Relaxed structures from a DFT study of Re on Sc's site in ScAl7N8 (Cm)

They can include metastable forms and reference structures, such as a clean host or a free molecule. Learned potentials proposed many of the starting structures, and made any amorphous part.

A periodic cell (Al28N32ReSc3, charge -3, net moment 1 μB), relaxed in HSE06:
64
Lattice="-5.0116 6.3218 5.4805 5.0116 6.3218 -5.4805 -5.0257 6.3218 -5.484" pbc="T T T"
Al 0.033 11.127 -8.321
N -0.621 9.522 -7.453
Al -2.501 9.509 -7.351
Al -2.449 12.647 -7.293
N -0.533 12.641 -7.259
Al -2.514 15.794 -7.339
Re -4.363 6.334 -5.491
Al -0.256 6.316 -5.473
N 1.76 6.319 -5.47
Al -4.963 9.291 -5.48
N 2.008 9.45 -5.478
N -2.985 9.544 -5.473
Sc -0.052 9.515 -5.488
N -2.971 12.651 -5.465
N -3.004 15.765 -5.467
Al -4.983 15.951 -5.464
Al 2.487 7.835 -4.569
N -5.593 10.89 -4.556
N -5.586 14.365 -4.561
N -5.704 7.85 -4.546
Al -2.51 7.932 -4.517
N -0.598 7.885 -4.451
Al -2.456 11.105 -4.512
Al -2.454 14.197 -4.505
N -5.704 17.392 -4.535
N -0.572 11.175 -4.438
Al -4.995 7.833 -2.833
Al -5.01 11.009 -2.781
Al -5.007 14.272 -2.78
Al 0.015 4.736 -2.714
N 1.915 4.78 -2.71
N -3.073 7.947 -2.675
Al 0.017 7.904 -2.714
N 1.915 7.875 -2.708
N -3.107 11.047 -2.731
N -3.107 14.242 -2.723
N -3.062 4.693 -2.649
Al 0.02 11.145 -2.615
N -5.644 9.438 -1.973
N -5.551 12.64 -1.969
N -0.628 6.323 -1.919
Al -7.504 12.678 -1.923
Al -2.442 3.128 -1.795
N -0.533 3.148 -1.808
Al -2.516 6.322 -1.845
Al -2.448 9.514 -1.81
N -0.534 9.496 -1.811
Al -2.576 12.643 -1.772
N -0.738 12.637 -1.822
N -7.424 12.642 -0.058
N -3.006 6.321 0.02
Sc -0.017 6.306 0.017
Sc -5.064 9.447 -0.001
N -3 9.512 -0.017
Al -4.97 6.327 0.07
Al -2.452 4.675 0.915
Al -2.445 7.969 0.895
Al -2.517 11.123 0.909
Al -7.539 11.065 0.985
N -5.61 11.073 1.031
N -5.579 7.793 1.056
N -3.066 4.726 2.703
N -3.039 7.953 2.67
Al -4.956 7.812 2.906

A periodic cell (Al28N32ReSc3, charge -4, net moment 2 μB), relaxed in HSE06 with forces of up to 0.11 eV/Å left:
64
Lattice="-5.0116 6.3218 5.4805 5.0116 6.3218 -5.4805 -5.0257 6.3218 -5.484" pbc="T T T"
Al 0.028 11.137 -8.322
N -0.615 9.529 -7.458
Al -2.492 9.506 -7.352
Al -2.447 12.645 -7.286
N -0.531 12.642 -7.244
Al -0.298 6.321 -5.474
N 1.734 6.321 -5.468
Al -4.931 9.239 -5.488
Sc -0.081 9.524 -5.476
N 1.985 9.454 -5.5
N -2.941 9.562 -5.476
Sc -5.035 12.635 -5.463
N -2.961 12.648 -5.456
N -2.962 15.741 -5.471
Al -4.947 16.013 -5.483
Al 2.452 7.844 -4.567
N -5.57 10.882 -4.58
N -5.572 14.39 -4.58
N -5.76 7.885 -4.511
Al -2.545 7.894 -4.547
Al -2.433 11.108 -4.497
Al -2.434 14.188 -4.497
N -5.737 17.399 -4.522
N -0.594 7.895 -4.44
N -0.549 11.184 -4.404
Al -4.983 7.826 -2.844
Al -5.02 11.003 -2.794
Al -5.018 14.279 -2.794
N -3.065 4.701 -2.676
Al 0.011 4.731 -2.707
N 1.91 4.779 -2.702
N -3.062 7.947 -2.67
Al 0.006 7.91 -2.707
N 1.903 7.868 -2.696
N -3.121 11.04 -2.733
N -3.12 14.248 -2.732
Al 0.064 11.169 -2.543
N -5.629 9.434 -1.97
N -5.549 12.642 -1.994
Al -2.511 6.323 -1.853
N -0.626 6.32 -1.913
Al -7.507 9.462 -1.868
Al -7.531 12.646 -1.904
Al -2.449 3.132 -1.809
N -0.54 3.148 -1.808
Al -2.447 9.515 -1.811
N -0.538 9.498 -1.808
Al -2.62 12.644 -1.774
N -0.801 12.64 -1.829
N -7.371 12.636 -0.062
N -2.991 6.32 0.016
Sc -5.078 9.441 0.007
N -3.014 9.514 -0.019
Re -9.423 12.661 -0.03
Al -4.955 6.324 0.09
Al -2.431 4.659 0.893
Al -2.431 7.978 0.89
Al -7.544 11.07 0.939
Al -2.544 11.125 0.911
N -5.601 11.067 1.041
N -5.56 7.786 1.078
N -3.027 4.697 2.67
N -3.021 7.95 2.665
Al -4.94 7.795 2.953

A periodic cell (Al28N32ReSc3, net moment 2 μB), relaxed in HSE06:
64
Lattice="-5.0116 6.3218 5.4805 5.0116 6.3218 -5.4805 -5.0257 6.3218 -5.484" pbc="T T T"
Al 0.061 11.07 -8.183
N -0.616 9.496 -7.411
Al -2.5 9.489 -7.322
Al -2.431 12.643 -7.298
N -0.514 12.643 -7.268
Al 0.046 6.321 -5.453
N 2.049 6.321 -5.478
Al -4.958 9.432 -5.454
N -3.018 9.478 -5.467
Sc 0.001 9.462 -5.48
N 2.078 9.463 -5.474
Sc -5.013 12.643 -5.468
N -2.945 12.643 -5.472
N -3.018 15.809 -5.467
Al -4.958 15.855 -5.454
N -0.6 7.795 -4.498
Al -2.508 7.866 -4.544
Al 2.594 7.914 -4.521
N -5.582 10.944 -4.508
Al -2.454 11.069 -4.54
N -0.565 11.133 -4.496
Al -2.454 14.218 -4.54
N -5.582 14.342 -4.508
N -5.552 7.931 -4.447
N -5.552 17.355 -4.447
N -3.051 4.731 -2.706
Al 0.032 4.769 -2.733
N 1.946 4.76 -2.723
Al -4.95 7.894 -2.703
N -3.051 7.912 -2.706
Al 0.032 7.874 -2.733
N 1.946 7.883 -2.723
Al -4.994 11.028 -2.741
N -3.081 11.041 -2.733
Al 0.078 11.035 -2.748
N -3.081 14.246 -2.733
Al -4.994 14.259 -2.741
N -0.639 12.643 -2.06
N -0.601 6.321 -1.913
N -5.627 9.469 -1.93
Al -2.558 12.643 -1.884
Al -2.421 3.158 -1.82
N -0.508 3.166 -1.822
Al -2.483 6.321 -1.829
Al -7.511 9.475 -1.841
Al -2.421 9.485 -1.82
N -0.508 9.477 -1.822
Al -7.48 12.643 -1.808
N -5.538 12.643 -1.818
Re -0.195 12.643 -0.211
Al -4.965 6.321 0.049
N -3.005 6.322 0.028
Sc -5.011 9.503 0
N -2.934 9.501 0.006
N -8.089 12.643 -0.005
Al -2.437 4.716 0.938
Al -2.437 7.927 0.938
Al -7.52 11.099 0.937
N -5.576 7.831 0.984
Al -2.418 11.051 0.96
N -5.612 11.17 0.982
N -3.04 4.747 2.748
Al -4.934 7.93 2.733
N -3.04 7.896 2.748

A periodic cell (Al28N32ReSc3, charge -2, net moment 2 μB), relaxed in HSE06 with forces of up to 0.28 eV/Å left:
64
Lattice="-5.0116 6.3218 5.4805 5.0116 6.3218 -5.4805 -5.0257 6.3218 -5.484" pbc="T T T"
Al 0.022 11.104 -8.299
N -0.588 9.506 -7.485
Al -2.466 9.523 -7.385
Al -2.45 12.658 -7.302
N -0.533 12.636 -7.234
Al -4.88 9.313 -5.55
Sc -0.13 9.512 -5.504
N 1.968 9.472 -5.504
N -2.857 9.616 -5.526
N -2.956 12.674 -5.472
N -3.031 15.782 -5.465
Al -4.994 15.852 -5.466
Re -4.886 6.793 -5.42
Al -2.606 7.891 -4.651
N -5.599 17.331 -4.551
N -0.631 7.819 -4.52
Al 2.389 7.895 -4.531
N -5.56 10.887 -4.543
Al -2.423 11.136 -4.526
Al -2.435 14.214 -4.516
N -5.575 14.302 -4.54
N -0.546 11.185 -4.442
N -5.832 8.01 -4.312
Al 0.021 4.795 -2.77
N 1.943 4.791 -2.763
Al -4.986 11.012 -2.764
Al -4.969 14.249 -2.772
N -3.088 4.744 -2.749
Al -4.992 7.889 -2.68
N -3.08 7.931 -2.728
Al -0.031 7.893 -2.748
N 1.867 7.89 -2.693
N -3.074 11.059 -2.73
Al 0.057 11.079 -2.685
N -3.058 14.228 -2.717
N -0.561 3.259 -1.877
Al -2.513 6.329 -1.868
N -0.636 6.333 -1.939
N -5.628 9.481 -1.885
Al -7.447 12.638 -1.888
N -5.535 12.64 -1.894
N -0.587 12.581 -1.851
Al -2.457 3.182 -1.83
Al -7.52 9.471 -1.84
Al -2.437 9.491 -1.84
N -0.53 9.479 -1.831
Al -2.481 12.633 -1.806
N -7.889 12.557 -0.096
N -2.992 6.31 0.01
Sc 0 6.28 -0.011
Sc -5.007 9.473 0.049
N -2.944 9.492 -0.016
Al -5.064 12.646 -0.015
N -3.131 12.639 -0.007
Al -4.951 6.338 0.09
Al -2.434 4.668 0.914
Al -2.434 7.927 0.919
Al -7.506 11.064 0.915
Al -2.415 11.095 0.897
N -5.616 11.157 0.962
N -5.562 7.816 1.07
N -3.044 4.729 2.724
N -3.022 7.911 2.72
Al -4.94 7.881 2.948

A periodic cell (Al28N32ReSc3, charge -3, net moment 3 μB), relaxed in HSE06:
64
Lattice="-5.0116 6.3218 5.4805 5.0116 6.3218 -5.4805 -5.0257 6.3218 -5.484" pbc="T T T"
Al 0.015 11.112 -8.282
N -0.62 9.506 -7.451
Al -2.502 9.499 -7.344
Al -2.458 12.646 -7.284
Al -2.511 15.794 -7.333
N -0.539 12.641 -7.239
Al -0.256 6.319 -5.481
N 1.772 6.318 -5.478
Al -4.936 9.23 -5.471
Sc -0.081 9.502 -5.477
N 1.989 9.454 -5.489
N -2.953 9.56 -5.48
Sc -5.043 12.626 -5.459
N -2.971 12.654 -5.455
N -2.999 15.764 -5.469
Al -4.974 15.985 -5.463
Re -4.493 6.38 -5.449
Al -2.566 7.882 -4.581
N -5.574 10.875 -4.561
N -5.579 14.378 -4.56
Al 2.443 7.845 -4.548
N -5.77 7.879 -4.459
Al -2.442 11.105 -4.514
Al -2.447 14.203 -4.514
N -5.726 17.4 -4.492
N -0.613 7.869 -4.448
N -0.558 11.176 -4.436
Al -5.001 7.855 -2.789
Al -4.978 11 -2.792
Al -4.975 14.278 -2.791
N -3.077 4.711 -2.687
Al 0.003 4.741 -2.706
N 1.905 4.773 -2.701
N -3.077 7.938 -2.68
Al -0.006 7.899 -2.707
N 1.891 7.877 -2.688
N -3.079 11.045 -2.726
N -3.077 14.244 -2.725
Al 0.039 11.124 -2.628
N -5.639 9.458 -1.95
Al -7.405 12.643 -1.972
N -5.496 12.641 -1.996
N -0.636 6.319 -1.906
N -0.681 12.637 -1.851
Al -2.447 3.147 -1.806
N -0.539 3.149 -1.806
Al -2.519 6.323 -1.848
Al -2.445 9.5 -1.812
N -0.537 9.498 -1.807
Al -2.543 12.643 -1.776
N -7.435 12.63 -0.158
N -2.995 6.317 0.025
Sc -5.063 9.467 0.011
N -2.998 9.509 -0.007
Al -4.958 6.325 0.077
Al -2.436 4.662 0.906
Al -2.439 7.966 0.905
Al -7.559 11.093 0.916
Al -2.536 11.122 0.925
N -5.572 7.8 1.045
N -5.62 11.092 1.036
N -3.052 4.727 2.699
N -3.045 7.916 2.695
Al -4.968 7.84 2.872

A periodic cell (Al28N32ReSc3, charge -1, net moment 1 μB), relaxed in HSE06:
64
Lattice="-5.0116 6.3218 5.4805 5.0116 6.3218 -5.4805 -5.0257 6.3218 -5.484" pbc="T T T"
Al 0.024 11.086 -8.203
N -0.632 9.509 -7.409
Al -2.509 9.512 -7.326
Al -2.448 12.649 -7.284
Al -2.525 15.798 -7.311
N -0.536 12.645 -7.239
N 1.89 6.325 -5.458
Al -4.987 9.343 -5.485
N -3.033 9.476 -5.466
Sc -0.019 9.457 -5.481
N 2.055 9.45 -5.462
Sc -5.039 12.63 -5.464
N -2.966 12.644 -5.458
N -3.031 15.802 -5.454
Al -4.982 15.914 -5.453
N -2.99 6.3 -5.413
Al -0.046 6.317 -5.449
N -0.628 7.809 -4.481
N -5.592 7.852 -4.479
Al -2.521 7.872 -4.525
Al 2.558 7.87 -4.527
N -5.601 10.912 -4.524
Al -2.484 11.065 -4.53
N -0.586 11.126 -4.494
Al -2.47 14.211 -4.512
N -5.584 14.354 -4.533
N -5.544 17.415 -4.466
Al -5.042 14.264 -2.75
N -3.086 4.729 -2.682
Al 0.021 4.784 -2.736
N 1.937 4.781 -2.723
Al -5.004 7.873 -2.727
N -3.097 7.913 -2.699
Al 0.012 7.871 -2.727
N 1.925 7.884 -2.712
Al -5.047 11.017 -2.748
N -3.137 11.03 -2.732
Al 0.037 11.007 -2.736
N -3.129 14.25 -2.718
N -0.804 12.603 -2.102
N -0.629 6.328 -1.91
N -5.657 9.452 -1.928
Al -2.452 3.161 -1.811
N -0.548 3.218 -1.835
Al -2.513 6.323 -1.825
Al -2.458 9.485 -1.82
N -0.545 9.452 -1.825
N -5.588 12.644 -1.835
Al -2.679 12.634 -1.835
Al -7.572 12.679 -1.784
N -3.018 6.326 0.037
Sc -5.024 9.493 0.011
N -2.945 9.526 0.005
Al -4.982 6.326 0.074
Al -2.452 4.704 0.941
Al -2.435 7.952 0.923
Al -2.404 11.107 0.941
N -5.581 7.829 1.03
Al -7.531 11.076 0.977
N -5.633 11.147 0.994
N -3.073 4.744 2.749
N -3.017 7.946 2.711
Al -4.921 7.949 2.809
Re -5.044 6.39 5.026

A periodic cell (Al28N32ReSc3, charge -1, net moment 3 μB), relaxed in HSE06:
64
Lattice="-5.0116 6.3218 5.4805 5.0116 6.3218 -5.4805 -5.0257 6.3218 -5.484" pbc="T T T"
Al -0.006 11.082 -8.233
N -0.644 9.503 -7.421
Al -2.525 9.493 -7.326
Al -2.457 12.644 -7.287
N -0.544 12.642 -7.256
Al -2.527 15.799 -7.316
Al -0.027 6.324 -5.455
N 1.91 6.325 -5.466
Al -4.991 9.369 -5.478
N -3.03 9.489 -5.462
Sc -0.019 9.48 -5.486
N 2.052 9.454 -5.473
N -2.975 12.644 -5.463
N -3.037 15.806 -5.456
Al -4.999 15.909 -5.469
N -2.893 6.334 -5.421
N -0.6 7.823 -4.486
N -5.599 7.909 -4.461
Al -2.484 7.912 -4.511
Al 2.557 7.876 -4.527
N -5.603 10.931 -4.525
Al -2.479 11.076 -4.527
N -0.585 11.134 -4.481
Al -2.479 14.211 -4.522
N -5.602 14.348 -4.529
N -5.621 17.38 -4.496
Al -5.036 11.022 -2.751
Al -5.032 14.261 -2.755
N -3.106 4.729 -2.709
Al 0.01 4.769 -2.73
N 1.92 4.768 -2.715
Al -5.008 7.888 -2.722
N -3.098 7.916 -2.705
Al 0.013 7.877 -2.726
N 1.922 7.881 -2.71
N -3.131 11.033 -2.73
Al 0.03 11.048 -2.695
N -3.123 14.244 -2.724
N -0.763 12.608 -2.038
N -0.641 6.323 -1.921
N -5.659 9.465 -1.923
Al -2.463 3.159 -1.821
N -0.559 3.191 -1.836
Al -2.525 6.32 -1.836
Al -2.463 9.486 -1.819
N -0.553 9.457 -1.829
N -5.576 12.645 -1.843
Al -2.626 12.634 -1.839
Al -7.524 12.652 -1.814
N -3.028 6.32 0.026
Sc -0.021 6.317 0.012
Sc -5.038 9.484 0.014
N -2.969 9.507 0.002
Al -4.991 6.321 0.066
Al -2.455 4.703 0.935
Al -2.457 7.939 0.93
Al -2.456 11.088 0.943
N -5.599 7.821 1.015
Al -7.508 11.069 0.966
N -5.621 11.152 0.993
N -3.065 4.738 2.74
N -3.06 7.911 2.729
Al -4.979 7.893 2.815
Re -4.87 6.384 5.164

A periodic cell (Al28N32ReSc3, charge +1, net moment 3 μB), relaxed in HSE06 with forces of up to 0.19 eV/Å left:
64
Lattice="-5.0116 6.3218 5.4805 5.0116 6.3218 -5.4805 -5.0257 6.3218 -5.484" pbc="T T T"
Al 0.05 11.075 -8.184
N -0.614 9.502 -7.423
Al -2.499 9.489 -7.326
Al -2.438 12.644 -7.295
N -0.519 12.644 -7.276
Al 0.043 6.321 -5.459
N 2.019 6.322 -5.476
Al -4.966 9.469 -5.466
N -3.027 9.476 -5.468
Sc -0.005 9.475 -5.486
N 2.074 9.463 -5.476
Sc -5.026 12.643 -5.471
N -2.96 12.644 -5.476
Al -4.967 15.818 -5.466
N -3.027 15.811 -5.469
N -0.598 7.799 -4.504
N -5.57 7.901 -4.485
Al -2.482 7.895 -4.531
Al 2.543 7.908 -4.523
N -5.588 10.944 -4.5
Al -2.462 11.077 -4.54
N -0.573 11.143 -4.492
Al -2.461 14.21 -4.54
N -5.588 14.343 -4.5
N -5.571 17.386 -4.485
Al 0.07 11.044 -2.753
N -3.062 4.729 -2.718
Al 0.031 4.767 -2.734
N 1.945 4.759 -2.723
Al -4.96 7.89 -2.704
N -3.061 7.914 -2.718
Al 0.031 7.875 -2.734
N 1.946 7.885 -2.724
Al -4.98 11.028 -2.739
N -3.065 11.049 -2.725
N -3.065 14.237 -2.725
Al -4.98 14.259 -2.739
N -0.584 12.643 -1.951
N -0.606 6.321 -1.921
N -5.625 9.463 -1.942
Al -7.447 12.643 -1.859
Al -2.538 12.643 -1.863
Al -2.423 3.157 -1.822
N -0.507 3.157 -1.822
Al -2.488 6.321 -1.833
Al -7.51 9.476 -1.846
Al -2.423 9.486 -1.822
N -0.506 9.486 -1.823
N -5.531 12.643 -1.826
Re -0.038 12.642 -0.089
Al -4.967 6.321 0.045
N -3.007 6.321 0.024
Sc -5.016 9.49 -0.004
N -2.938 9.501 0.005
N -8.071 12.644 -0.028
Al -2.446 4.715 0.937
Al -2.445 7.928 0.937
Al -7.494 11.069 0.95
N -5.584 7.821 0.989
Al -2.47 11.056 0.957
N -5.611 11.165 0.976
Al -4.942 7.921 2.727
N -3.048 4.748 2.751
N -3.048 7.894 2.752

A periodic cell (Al28N32ReSc3, charge +1, net moment 1 μB), relaxed in HSE06 with forces of up to 0.13 eV/Å left:
64
Lattice="-5.0116 6.3218 5.4805 5.0116 6.3218 -5.4805 -5.0257 6.3218 -5.484" pbc="T T T"
Al 0.073 11.06 -8.189
N -0.614 9.506 -7.427
Al -2.498 9.491 -7.329
Al -2.435 12.643 -7.308
N -0.511 12.643 -7.293
N -3.116 6.322 -5.477
Al 0.057 6.322 -5.457
N 2.059 6.321 -5.471
Al -4.94 9.488 -5.469
N -3.01 9.484 -5.47
Sc -0.017 9.478 -5.486
N 2.061 9.473 -5.479
Sc -5.017 12.643 -5.477
N -2.949 12.643 -5.484
Al -4.94 15.798 -5.469
N -3.009 15.802 -5.47
N -0.593 7.797 -4.507
N -5.556 7.948 -4.506
Al -2.494 7.877 -4.546
Al 2.555 7.931 -4.525
N -5.585 10.951 -4.503
Al -2.458 11.082 -4.538
N -0.57 11.152 -4.481
Al -2.458 14.205 -4.538
N -5.585 14.335 -4.503
N -5.557 17.338 -4.504
Al 0.081 11.033 -2.751
N -3.049 4.728 -2.718
Al 0.031 4.768 -2.737
N 1.946 4.756 -2.73
Al -4.939 7.905 -2.71
N -3.049 7.915 -2.718
Al 0.031 7.875 -2.737
N 1.946 7.886 -2.73
Al -4.99 11.033 -2.736
N -3.071 11.049 -2.724
N -3.071 14.238 -2.724
Al -4.99 14.254 -2.736
N -0.604 6.322 -1.923
N -5.626 9.459 -1.947
Al -2.547 12.644 -1.869
N -0.588 12.644 -1.925
Al -2.424 3.159 -1.821
N -0.505 3.158 -1.819
Al -2.485 6.321 -1.834
Al -7.51 9.474 -1.849
Al -2.424 9.484 -1.821
N -0.505 9.485 -1.818
Al -7.472 12.643 -1.813
N -5.54 12.643 -1.813
Re -0.195 12.641 -0.069
Al -4.96 6.322 0.041
N -3.006 6.321 0.024
Sc -5.028 9.487 -0.006
N -2.95 9.492 0.002
Al -2.445 4.72 0.94
Al -2.445 7.923 0.94
Al -7.506 11.088 0.934
N -5.582 7.813 1
Al -2.458 11.033 0.956
N -5.605 11.168 0.973
Al -4.931 7.932 2.729
N -3.045 4.751 2.756
N -3.045 7.892 2.756

A periodic cell (Al28N32ReSc3, charge +4), relaxed in DD-RSH-CAM with forces of up to 0.20 eV/Å left:
64
Lattice="-5.0116 6.3218 5.4805 5.0116 6.3218 -5.4805 -5.0257 6.3218 -5.484" pbc="T T T"
Al 0.06 11.077 -8.123
N -0.624 9.519 -7.449
Al -2.5 9.501 -7.345
Al -2.458 12.643 -7.295
N -0.531 12.643 -7.286
Re -4.99 6.325 -5.479
Al -0.013 6.322 -5.466
N 1.937 6.321 -5.465
N -3.026 9.49 -5.475
Sc -0.027 9.496 -5.494
N 2.06 9.454 -5.473
Al -4.935 9.558 -5.53
N -2.975 12.643 -5.483
Al -4.936 15.728 -5.53
N -3.026 15.797 -5.475
N -5.535 7.808 -4.61
N -5.535 17.48 -4.611
N -0.62 7.808 -4.516
Al 2.419 7.895 -4.546
Al -2.454 8.002 -4.472
N -5.597 10.924 -4.5
Al -2.466 11.109 -4.529
N -0.581 11.164 -4.456
Al -2.466 14.177 -4.529
N -5.597 14.362 -4.5
Al 0.077 10.982 -2.759
N -3.082 4.725 -2.718
Al 0.024 4.787 -2.743
N 1.947 4.761 -2.744
N -3.082 7.917 -2.718
Al 0.024 7.856 -2.743
N 1.947 7.882 -2.744
Al -4.985 11.017 -2.747
N -3.064 11.061 -2.713
N -3.064 14.226 -2.713
Al -4.985 14.27 -2.747
Al -4.951 7.887 -2.642
N -5.635 9.446 -1.968
Al -7.43 12.643 -1.975
N -0.612 6.322 -1.923
Al -7.511 9.464 -1.864
Al -2.436 3.146 -1.811
N -0.52 3.172 -1.829
Al -2.485 6.321 -1.828
Al -2.436 9.497 -1.812
N -0.52 9.471 -1.828
N -5.559 12.643 -1.833
Al -2.656 12.643 -1.82
N -0.54 12.643 -1.705
N -3.006 6.321 0.023
Sc -0.018 6.321 0.018
Sc -5.038 9.468 -0.014
N -2.951 9.511 0.007
N -8.201 12.643 -0.006
Al -4.958 6.322 0.064
Al -2.452 4.708 0.926
Al -2.452 7.935 0.926
Al -2.592 11.07 0.934
N -5.592 7.801 1.025
Al -7.465 10.963 1.009
N -5.631 11.157 0.964
Al -4.934 7.983 2.722
N -3.066 4.745 2.755
N -3.066 7.898 2.755

A periodic cell (Al28N32ReSc3, charge +3, net moment 1 μB), relaxed in DD-RSH-CAM:
64
Lattice="-5.0116 6.3218 5.4805 5.0116 6.3218 -5.4805 -5.0257 6.3218 -5.484" pbc="T T T"
Al 0.051 11.069 -8.152
N -0.625 9.514 -7.446
Al -2.504 9.495 -7.341
Al -2.455 12.643 -7.299
N -0.531 12.643 -7.299
Re -5.021 6.322 -5.463
N -3.151 6.322 -5.473
Al 0.002 6.322 -5.464
N 1.959 6.321 -5.459
Al -4.94 9.543 -5.52
N -3.02 9.489 -5.474
Sc -0.028 9.495 -5.49
N 2.06 9.46 -5.472
N -2.971 12.643 -5.484
Al -4.94 15.743 -5.52
N -3.02 15.797 -5.474
N -5.529 7.874 -4.616
N -5.529 17.413 -4.616
N -0.616 7.806 -4.517
Al 2.457 7.902 -4.544
Al -2.467 7.959 -4.491
N -5.597 10.936 -4.501
Al -2.466 11.101 -4.529
N -0.58 11.165 -4.458
Al -2.466 14.185 -4.529
N -5.597 14.35 -4.501
N -3.084 4.725 -2.72
Al 0.024 4.78 -2.747
N 1.948 4.759 -2.743
Al -4.961 7.896 -2.671
N -3.084 7.918 -2.719
Al 0.024 7.863 -2.747
N 1.948 7.884 -2.743
Al -4.987 11.028 -2.743
Al 0.066 11.019 -2.741
N -3.07 11.059 -2.715
N -3.07 14.227 -2.715
Al -4.987 14.259 -2.743
N -5.636 9.451 -1.966
N -0.615 6.321 -1.929
Al -7.516 9.47 -1.86
Al -7.453 12.643 -1.908
Al -2.436 3.149 -1.816
N -0.518 3.171 -1.833
Al -2.492 6.321 -1.831
Al -2.436 9.494 -1.816
N -0.518 9.472 -1.833
N -5.563 12.643 -1.825
Al -2.602 12.643 -1.823
N -0.596 12.643 -1.745
N -3.013 6.322 0.021
Sc -0.014 6.321 0.011
Sc -5.04 9.47 -0.009
N -2.951 9.505 0.008
Al -4.965 6.321 0.056
Al -2.454 4.714 0.935
Al -2.454 7.929 0.935
Al -2.554 11.063 0.937
N -5.592 7.8 1.022
Al -7.478 11.006 0.99
N -5.628 11.159 0.963
Al -4.946 7.946 2.739
N -3.067 4.75 2.76
N -3.067 7.892 2.76

A periodic cell (Al28N32ReSc3, charge +2, net moment 2 μB), relaxed in DD-RSH-CAM:
64
Lattice="-5.0116 6.3218 5.4805 5.0116 6.3218 -5.4805 -5.0257 6.3218 -5.484" pbc="T T T"
Al 0.049 11.063 -8.175
N -0.627 9.507 -7.438
Al -2.51 9.492 -7.336
Al -2.451 12.643 -7.305
N -0.527 12.643 -7.3
N -3.113 6.321 -5.477
Al 0.022 6.322 -5.459
N 1.996 6.321 -5.465
Al -4.955 9.517 -5.493
N -3.025 9.485 -5.471
Sc -0.025 9.49 -5.488
N 2.056 9.469 -5.476
N -2.967 12.643 -5.485
Al -4.955 15.77 -5.493
N -3.025 15.801 -5.472
N -5.562 7.902 -4.555
N -5.562 17.385 -4.555
N -0.608 7.804 -4.514
Al -2.478 7.92 -4.519
Al 2.499 7.915 -4.539
N -5.599 10.943 -4.499
Al -2.468 11.092 -4.534
N -0.583 11.162 -4.469
Al -2.468 14.195 -4.534
N -5.599 14.343 -4.499
N -3.076 4.727 -2.723
Al 0.023 4.774 -2.744
N 1.942 4.757 -2.739
Al -4.962 7.902 -2.695
N -3.076 7.916 -2.723
Al 0.023 7.869 -2.744
N 1.942 7.886 -2.74
Al -4.991 11.032 -2.739
Al 0.059 11.033 -2.742
N -3.073 11.058 -2.719
N -3.073 14.229 -2.719
Al -4.991 14.255 -2.739
N -5.639 9.458 -1.958
N -0.616 6.321 -1.927
Al -7.522 9.472 -1.856
Al -7.464 12.643 -1.868
Al -2.436 3.155 -1.82
N -0.518 3.165 -1.826
Al -2.496 6.321 -1.836
Al -2.437 9.488 -1.82
N -0.519 9.478 -1.826
N -5.559 12.643 -1.819
Al -2.566 12.643 -1.839
N -0.581 12.643 -1.823
Al -4.971 6.322 0.046
N -3.016 6.321 0.02
Sc -0.01 6.321 0.009
Sc -5.037 9.474 -0.007
N -2.955 9.496 0.005
Re -0.042 12.643 -0.002
Al -2.457 4.718 0.939
Al -2.457 7.924 0.939
Al -2.512 11.05 0.941
N -5.595 7.803 1.012
Al -7.49 11.045 0.962
N -5.62 11.16 0.966
Al -4.952 7.931 2.738
N -3.067 4.751 2.759
N -3.067 7.892 2.759

A periodic cell (Al28N32ReSc3), relaxed in DD-RSH-CAM:
64
Lattice="-5.0116 6.3218 5.4805 5.0116 6.3218 -5.4805 -5.0257 6.3218 -5.484" pbc="T T T"
Al 0.071 11.045 -8.204
N -0.613 9.493 -7.421
Al -2.496 9.49 -7.332
Al -2.426 12.643 -7.317
N -0.507 12.643 -7.31
N -3.113 6.321 -5.472
Al 0.052 6.321 -5.454
N 2.055 6.321 -5.47
Re 4.695 6.322 -5.479
Al -4.935 9.496 -5.467
N -3.002 9.492 -5.472
Sc -0.013 9.475 -5.479
N 2.062 9.479 -5.481
Sc -5.005 12.643 -5.484
N -2.936 12.643 -5.486
Al -4.935 15.791 -5.467
N -3.002 15.795 -5.473
Al -2.508 7.858 -4.554
N -0.598 7.798 -4.506
Al 2.585 7.932 -4.532
N -5.564 8.023 -4.487
N -5.585 10.969 -4.503
Al -2.446 11.082 -4.535
N -0.564 11.153 -4.486
Al -2.446 14.205 -4.535
N -5.585 14.317 -4.503
N -5.565 17.264 -4.487
N -3.048 4.726 -2.716
Al 0.032 4.766 -2.745
N 1.948 4.757 -2.733
Al -4.94 7.92 -2.724
N -3.048 7.917 -2.716
Al 0.032 7.877 -2.745
N 1.948 7.886 -2.733
Al -4.988 11.042 -2.736
N -3.074 11.049 -2.727
Al 0.076 11.071 -2.735
Al -4.988 14.245 -2.736
N -3.074 14.237 -2.727
N -0.608 12.643 -1.958
N -0.604 6.322 -1.928
Al -7.507 9.475 -1.851
N -5.624 9.471 -1.94
Al -2.498 12.643 -1.865
Al -2.42 3.155 -1.821
N -0.501 3.158 -1.825
Al -2.486 6.321 -1.84
Al -2.419 9.488 -1.821
N -0.501 9.485 -1.825
Al -7.498 12.643 -1.788
N -5.551 12.643 -1.811
Al -4.964 6.322 0.034
N -3.01 6.322 0.017
Sc -5.025 9.489 0.001
N -2.95 9.485 -0.001
Al -2.442 4.723 0.94
Al -2.442 7.92 0.94
Al -2.427 11.032 0.949
Al -7.52 11.107 0.927
N -5.575 7.811 0.994
N -5.61 11.166 0.974
Al -4.935 7.894 2.746
N -3.043 4.748 2.753
N -3.043 7.895 2.754
